| formula | case | functional | remark | result |
|---|---|---|---|---|
| isolated neutral Sr–Zr diatomic system | lowest-energy state found, with respect to the isolated atoms | scalar-relativistic CCSD(T) | not checked against measurements | interaction energy (1.8 Å apart) 9.262 eV; interaction energy (2 Å apart) 4.227 eV; interaction energy (2.2 Å apart) 1.985 eV |
| isolated neutral Mn–Ga diatomic system | lowest-energy state found, with respect to the isolated atoms | scalar-relativistic CCSD(T) | not checked against measurements | interaction energy (1.3 Å apart) 26.03 eV; interaction energy (1.4 Å apart) 16.89 eV; interaction energy (1.5 Å apart) 11.03 eV; interaction energy (1.6 Å apart) 7.216 eV; interaction energy (1.8 Å apart) 3.098 eV; interaction energy (2 Å apart) 1.417 eV |